First-principles data

We ran HISS on the (Mn_Ga + V_N) complex in gallium mononitride (M_tot = 4 μ_B at q = +1, M_tot = 5 μ_B at q = 0, metastable state at q = +1) and found that its mass-weighted displacement ΔQ between the charge states (+1/0) is 2.16 amu^½ Å and its largest displacement of an atom between the charge states (+1/0) is 0.21 Å.
When an isolated Co adatom at a close-packed step edge of Mo(110) is calculated with transition-state theory on r2SCAN+rVV10 (remark: this method missed its lab check on barriers; the search for paths was incomplete; a saddle lies slightly off the traced path; functionals disagree on its spin; the slab's magnetism may be an artefact), the rate per path of hopping along the step's foot (25 °C) is 260000 s⁻¹, the rate per path of hopping along the step's foot (100 °C) is 6.6e+06 s⁻¹, the rate per path of hopping along the step's foot (250 °C) is 2.6e+08 s⁻¹ and the rate per path of hopping along the step's foot (400 °C) is 2e+09 s⁻¹.
When an In atom (with a share of the trapped electrons; neighbours O at 2.11, 2.15, 2.15 and 2.17 Å; nearest metal Ga at 3.03 Å; 2.01 Å from the defect) at an O vacancy (charge 0; the missing O was bonded to 2 In and 1 Ga; nearest metals Ga at 1.4 Å, In at 2.0 Å, In at 2.0 Å, Ga at 3.1 Å and Zn at 3.1 Å) in InGaZnO4 (amorphous, low density, 4.75 g/cm³) is calculated with LAK on r2SCAN geometries (remark: such values missed their lab check, which had only other elements; a learned potential made the glass), the quadrupole coupling C_Q of ¹¹⁵In is 255 MHz and the field-gradient asymmetry η is 0.29.
When a Zn atom (bonded to 4 O; 3.48 Å from the defect) at an O vacancy (charge +2; the missing O was bonded to 3 In; nearest metals In at 2.3 Å, In at 2.4 Å, In at 2.5 Å, Zn at 3.2 Å and In at 3.4 Å) in amorphous oxide with a metal composition of In:Ga:Zn = 2:1:2 is calculated with r2SCAN (remark: such values missed their lab check; a learned potential made the glass; includes a lasting rearrangement of the glass), the quadrupole coupling C_Q of ⁶⁷Zn is -18.7 MHz and the field-gradient asymmetry η is 0.36.
We ran binary-encounter-Bethe (BEB) theory on G0W0 levels//ωB97X-D3(BJ) on gaseous VCp (name: (cyclopentadienyl)vanadium) (remark: not checked against measurements) and found that its total electron-impact ionization cross section at 50 eV is 16.1 Å², its total electron-impact ionization cross section at 70 eV is 16.6 Å², its total electron-impact ionization cross section at 100 eV is 16.0 Å², its total electron-impact ionization cross section at 200 eV is 12.6 Å², its total electron-impact ionization cross section at 500 eV is 7.47 Å² and its total electron-impact ionization cross section at 1000 eV is 4.55 Å².
We ran HISS on a vacancy on an O site with H incorporated, near the interface of Al2O3 on InP(001) with In termination (0.1 Å into the amorphous Al2O3 from interface 1, the upper cation-terminated (001) face of InP against Al2O3) (remark: one site in one model; includes a wider rearrangement of the stack; the same calculation in HSE06 missed its lab check) and found that its transition level above valence band of InP (+1/0) is 1.64 eV.
When dissolved W in Ni2Al3 (P-3m1) (rich limits set by the pure elements or spontaneous vacancies, ignoring other compounds) is calculated with PBEsol on r2SCAN geometries (remark: the same calculation in r2SCAN missed its lab check), the equilibrium activation energy of diffusion by Al vacancies, from its most stable site (Ni-rich) is 2.97 eV and the equilibrium activation energy of diffusion by Al vacancies, from its most stable site (Al-rich) is 4.26 eV.
We ran r2SCAN+rVV10 on a shorted capacitor of wurtzite Al0.67Sc0.33N (0001) between Ti-ended TiN(111) electrodes (8 cation planes thick, ordered alloy with zigzag chains of the rarer cation, rock-salt TiN strained to fit the film, single domain, with Si in place of all the outermost cations at its top interface, polarized toward the top interface, at the interface that the polarization points away from) (remark: not checked against measurements; the electrode is strained by up to 5.6%) and found that its areal density of contacts from the film's N to the electrode's Ti is 25.3 per nm², its shortest length of contacts from the film's N to the electrode's Ti is 2.21 Å, its mean length of contacts from the film's N to the electrode's Ti is 2.30 Å, its areal density of contacts from the film's Al to the electrode's Ti is 14.5 per nm², its shortest length of contacts from the film's Al to the electrode's Ti is 2.64 Å and its mean length of contacts from the film's Al to the electrode's Ti is 2.88 Å.